Calculated properties

Q: What does MACE-MPA-0 (machine-learned potential) give for Bi2Sb (#12) (+1% [001] uniaxial strain)?
A: The average volume per atom is 35.5 Å³ per atom.